[DFT (LDA)] CH4N2Se (P-421m, tetragonal): reciprocal of the direction-averaged inverse hole effective mass = 1.846 mₑ